Simulation summary

PtCu (#123), at a pressure of 9 GPa by PBEsol → relative change in volume ΔV/V$_0$ -3.600 %